Calculated properties

Compound & System & Theory & Remark & Result \\
\hline
F-covered α-cristobalite SiO2(101), 4.9 F per nm² & etch step (*O)3SiF + CF3(g) → (*O)2SiF• + *OCF3 (CF3• breaking the Si-O back bond, from the O side), 1.63 nm² supercell & r2SCAN+rVV10 & not checked against measurements & adsorption energy before reaction (negative if bound) -0.23 eV; reaction energy (from the separated reactants to the product, at the best site found) 1.54 eV \\
Si(100)-(2×1) slab fully F-capped at the dimers, one F per dimer atom & etch step (*Ge)2SiF2 + F2(g) → (*Ge)SiF3 + *GeF (F2 breaking the Si-Ge back bond; once the site has reacted with 1 F2; Ge in place of two of the site's Si neighbours), 1.18 nm² supercell & HSE06-D3(BJ)//r2SCAN+rVV10 & not checked against measurements & adsorption energy before reaction (negative if bound) -0.03 eV; reaction energy (from the separated reactants to the product) -6.91 eV \\